With r2SCAN, we obtain for decohesion between adjacent (111) planes in cubic CoAl (cobalt aluminide) (Pm3̄m) (cut between atomic planes 0.81 Å apart, with Al outermost on one side and Co on the other) (remark: not checked against measurements; alternating moments, which are left out, would lower it) an ideal work of separation W_sep to create two unrelaxed surfaces of 6.37 J m⁻², an ideal cleavage strength (rigid separation) of 39.5 GPa, a critical opening δc at peak cohesive stress of 0.6 Å and a rigid W_sep per broken bond of 0.46 eV. Calculations on cubic SiC (3C, F-43m) with 3.12% of the silicon atoms replaced by vanadium (1.5×10²¹ cm⁻³) (periodic array of neutral dopants, at the undoped r2SCAN lattice, site symmetry -42m, no spin-orbit coupling) with TASK on r²SCAN geometries (remark: not checked against measurements; another form is close in energy, and other methods may prefer it) yield a calculated majority-spin in-gap impurity band centroid above the valence band edge of 1.42 eV, a calculated offset from the valence band maximum to the bottom of the majority-spin in-gap dopant band of 1.33 eV, a calculated upper edge of the majority-spin impurity band in the gap, measured from the valence band maximum of 1.49 eV, a filling fraction of the dopant-induced majority-spin band in the gap of 100 %, a percentage vanadium character of the dopant-induced in-gap band in the majority spin channel of 82 % and a weight on the first coordination shell of V of the majority-spin impurity band (IB) within the bandgap of 4 %. Calculations on an In atom (bonded to 6 O; 3.43 Å from the defect) at interstitial H (charge -1; as H on metal; nearest metals In at 1.8 Å, In at 3.1 Å, In at 3.4 Å, In at 3.5 Å and In at 3.5 Å) in amorphous 4:1:1 indium-gallium-zinc oxide with LAK on r²SCAN geometries (remark: such values missed their lab check, which had only other elements; a learned potential made the glass; usually not the lowest form at this charge) yield a ¹¹⁵In quadrupole coupling C_Q (eQV_zz/h) of 191 MHz. With ωB97M-V/SMD//B3LYP-D4, we obtain for the second intermediate in the OH⁻-mediated aqueous cleavage of the Si-Si bond of the silicon model cluster Si(OH)₃-Si(SiH₃)₃ (3 further explicit waters, etchant at 1 mol/L, associative path; at this point: with the bond broken and a new group on the center) an IAO charge on the central Si atom of 1.93 e and a charge of the departing Si atom in the intrinsic atomic orbital basis of -0.53 e. With BEEF-vdW on rescaled rev-vdW-DF2 geometries, we obtain for S in place of one Si atom 0.3 Å below the Si-terminated C49-TiSi2(021) surface (axes a < c < b, S relaxes off the site) (remark: the same calculation in rev-vdW-DF2 missed its lab check on pure metals; the real surface would probably be partly covered by its own adatoms) a formation energy of substitutional S on the Si site relative to H₂S(g) − H₂(g) and Si(s) of -1.51 eV and a segregation energy ΔE_seg referenced to a like site 5.1 Å beneath the surface (negative values favour this site) of -2.20 eV. With PBE0-D3(BJ)//ωB97X-D3(BJ), we obtain for the gas-phase protolysis Mo((CH3)3CN)2Cl2 + CH3OH → Mo((CH3)3CN)2(CH3O)Cl + HCl (remark: the same calculation in ωB97M-V missed its lab check on activation energies; the saddle lies below the separated products) an enthalpy of activation at 298 K (singlet pathway, from separated reactants) of 26.1 kJ mol⁻¹. Calculations on an O atom (bonded to 3 In and 1 Ga at 1.86 to 2.54 Å) in amorphous 3:1:1 indium-gallium-zinc oxide (defect-free, quenched sample 8) with HSE06 on r²SCAN geometries (remark: such values missed their lab check; a learned potential made the glass) yield a ¹⁷O quadrupole coupling C_Q (eQV_zz/h) of 3.96 MHz. With TASK, we obtain for interstitial O near the Al₂O₃/As-terminated In₀.₅Ga₀.₅As(001) interface (0.0 Å into the amorphous Al2O3 from interface 1, the upper As-terminated (001) face of In0.5Ga0.5As against Al2O3, bonded to 2 Al + 1 Ga at charge 0, bonded to 2 Al at charge -2) (remark: one site in one model; shallow levels aren't counted; the defect moves or rebonds away from this site) a stable charge state across the In₀.₅Ga₀.₅As band gap of 0.00 e. With r²SCAN+rVV10, we obtain for a bilayer of MoSiGeN4 (N-Ge-N-Mo-N-Si-N from the bottom) on WSi2N4 with its upper layer shifted 5/6 of the cell's long diagonal from AbBcBbA AcCbCcA stacking (sites lettered from the bottom, anions in capitals, strained to a common lattice, AbBcBbA BaAcAaB is at 1/3) (remark: not checked against measurements) an E_rel (reference: AbBcBbA BaAcAaB stacking) of 62.88 meV per unit cell, a distance from the top atomic plane of the lower layer to the bottom atomic plane of the upper layer of 3.219 Å and an electrostatic potential step Δφ across the slab (vacuum above minus below) of 564.6 mV. Calculations on the reaction HCOOH* → HCO* + OH* on Ru(0001) precovered with 1.9 (MeCp) per nm² (1.59 nm² cell) with optB88-vdW//rev-vdW-DF2 (remark: the same calculation in rev-vdW-DF2 missed its lab check on clean surfaces' barriers; any barrier to entering the layer is left out) yield a transition-state level on the energy profile, with the gas-phase reactant as zero of -0.58 eV. Calculations on an In atom (neighbours O at 2.12, 2.14, 2.14, 2.16, 2.22 and 2.43 Å; nearest metal Ga at 3.09 Å; 3.91 Å from the defect) at interstitial H (charge +1; as a hydroxyl; nearest metals Ga at 2.5 Å, Ga at 2.6 Å, In at 2.8 Å, Ga at 2.8 Å and Ga at 2.8 Å) in a-InGaO (In:Ga = 1:5) with r2SCAN (remark: such values missed their lab check, which had only other elements; a learned potential made the glass; includes a lasting rearrangement of the glass) yield a ¹¹⁵In quadrupole coupling C_Q (eQV_zz/h) of 281 MHz and an electric field gradient asymmetry parameter of 0.02. With transition-state theory on ωB97M(2)//PBE0-D3(BJ), we obtain for the gas-phase reaction Al(iPr-amd)3 + H2O → Al(OH)(iPr-amd)2 + HiPr-amd (iPr-amd: N,N'-diisopropylacetamidinato) (remark: not checked against measurements; the barrier from the reactants' complex may be much higher) a log10 of the pseudo-first-order rate constant in s⁻¹ at 100 Pa of co-reactant and 300 °C of -2.5 and a log10 of the pseudo-first-order rate constant in s⁻¹ at 100 Pa of co-reactant and 400 °C of -1.8. With rev-vdW-DF2 + harmonic transition-state theory, we obtain for bulkward diffusion of F at δ-Ni₂Si(100) (Ni termination) (axes b < a < c, the most weakly bound atom of an adsorbed layer of 9.6 F atoms/nm² (5 per cell), with the others left on the surface, from its most stable site on the surface to that up to 2.15 Å deep) (remark: not checked against measurements; the layer reconstructs the surface, and other reconstructions may be lower; metastable, as a structure with another adatom moved lies lower; the saddle leads to a state with another adatom moved) a log10 k (k in s⁻¹) at 200 °C of -15.1, a log10 k (k in s⁻¹) at 300 °C of -10.2 and a log10 k (k in s⁻¹) at 400 °C of -6.7. With PBEsol + defect scattering theory, we obtain for one excess Cl atom in tetragonal Al₃Hf (I4/mmm) (having taken the site of one Al, which it pushed off, D022 structure) (remark: not checked against measurements; less reliable, as a host atom has left its site) a direction-averaged residual resistivity per atomic percent in the dilute limit of 31.4 μΩ cm per at.%. With RPBE//rev-vdW-DF2, we obtain for the reaction Mo(C₆H₆)(CO)₃* → Mo(cyclo[CCHCHCHCHCH])(CO)₃* + H* on Mo(110) precovered with 1.7 C₆H₆ per nm² (1.75 nm² cell) (remark: the barrier may be too high, as the path starts above the reactants' lowest state; the clean surface's value is doubtful; it binds differently on the clean surface) a TS energy shift, covered minus clean surface, gas-referenced of 1.65 eV. Calculations on a freestanding 1.94-nm-thick (001)-oriented thin film of tetragonal Al₃Zr (zirconium trialuminide) (I4/mmm) (D023 structure, 13 atomic layers, both faces Al-terminated and cut 2.14 Å above the next Al/Zr layer) with RPBE on rescaled r²SCAN geometries yield a Fermi-level DOS per atom of 0.464 states/(eV atom). Calculations on the surface reaction Mo(HCl)(NH)(ads) → Mo(NH)(ads) + HCl(ads) on Mo/N-terminated β-Mo₂N(001) with harmonic transition-state theory on optB88-vdW//rev-vdW-DF2 (remark: the same calculation in rev-vdW-DF2 missed its lab check on barriers; the program warned about an electronic state) yield a lg(k_rev/s⁻¹) at 300 °C, site-normalised, unit coverages of 10.0. Calculations on HBr attack on an Al(OH)₂(H₂O)-PH₂ cluster representing AlP with Al–P bond rupture in aqueous medium (3 further explicit waters, etchant at 1 mol/L, its parts already together, a path on which the metal first binds the new group) with PBE0-D3(BJ)/SMD//B3LYP-D4 (remark: this method missed its lab check; the change with temperature is unreliable; the metal has fewer neighbors than in many solids, so may react far more easily than its film; the metal may hold too few waters; ωB97M-V's barriers on metals are below measured ones) yield a log10 k (Eyring, per bond, k in s⁻¹, 80 °C, 1 M preassociated etchant) of 7.4. Calculations on the Σ11 (113)[1-10] symmetric tilt grain boundary in fluorite NiSi2 (pulled along its normal at 0 K with the lateral lattice held, 42-site bicrystal 3.8 Å across at its narrowest with boundaries 12 Å apart, 450 eV cutoff, strain counted from the clean bicrystal's length, tension positive) with r2SCAN yield a normal stress σn (ε = 15%) of 16.2 GPa, a normal stress σn (ε = 18%) of 18.5 GPa and a normal stress σn (ε = 21%) of 16.5 GPa. With transition-state theory on r²SCAN+rVV10, we obtain for the ligand transfer F* + AlF(CH3)2 → CH3* + AlF2(CH3), which hands CH3 to a top Zn atom (originally bonded to 4 F and 1 O) on fluorinated (101̄0)-oriented wurtzite ZnO, fluorine areal density 11.9×10¹⁴ cm⁻² (1.34 nm² cell) (remark: this method missed its lab check on barriers; a higher saddle may lie on the way; the products lie above the transition state; the surface is metastable, as it has a lower form) a log10 of the kinetic constant in s⁻¹ for the adsorbed molecule passing over the barrier at 150 °C of 6.1, a log10 of the kinetic constant in s⁻¹ for the adsorbed molecule passing over the barrier at 250 °C of 7.3 and a log10 of the kinetic constant in s⁻¹ for the adsorbed molecule passing over the barrier at 350 °C of 8.0. With r²SCAN+rVV10, we obtain for the reaction PCl3(g) → PCl2* + Cl* (dissociative adsorption; PCl2 goes to the Si adatom and Cl to the Si rest atom) at an adatom and the nearest rest atom (bare Si and bare Si) on clean Si(111)-2×2 adatom surface (1.54 nm² cell) (remark: this method missed its lab check on barriers) a transition-state energy relative to the adsorbed state of 0.21 eV, a transition-state energy relative to the separated reactants of -0.34 eV, an Ea,rev of 2.39 eV and an energetic span of the reaction path (largest rise from any state to a later one) of 0.21 eV. Calculations on the (Sn_Ni–v_Ni) defect complex in fcc nickel (in the lowest form on its migration path) with RPBE (remark: this method missed its lab check) yield a relaxation volume of 4.8 Å³. Calculations on Zn-substituted perovskite SrHfO₃ (1 Zn on Sr sites per 8 formula units) (stress-free, space group Pm) with r²SCAN+rVV10 (remark: not checked against measurements) yield an average distance from Sr to its bonded neighbors of 2.653 Å, a shortest bond distance involving strontium of 2.470 Å, a Sr effective coordination number of 7.9, a maximum Sr displacement from the ideal position of 0.22 Å, an average distance from Zn to its bonded neighbors of 2.046 Å and a shortest bond distance involving zinc of 1.989 Å. With r2SCAN, we obtain for an O atom (bonded to 1 Ga and 3 Zn; 3.62 Å from the defect) at interstitial H (charge -1; as a hydroxyl; nearest metals Ga at 2.4 Å, Ga at 2.4 Å, Zn at 2.6 Å, Ga at 3.2 Å and Ga at 3.3 Å) in InGaZnO₄ quenched into the amorphous state at 3 K ps⁻¹ (remark: not checked against measurements; a learned potential made the glass; it may ionize in a larger cell; metals trap two of the electrons, and in HSE06 such forms are almost never as stable as charge +1; without the cell's charged background, about 0.2 eV higher per unit of positive charge; with the core hole its sign may differ) an initial-state O 1s core-level binding energy shift relative to the O average in the defect-free film of -0.52 eV and a defect-induced initial-state shift in the O 1s binding energy of the same atom of 0.09 eV.